With r2SCAN meta-GGA, we obtain for Cs2KGa9 (I-4m2, no. 119) an energy separation ΔE to the next valence band of 0.46 eV.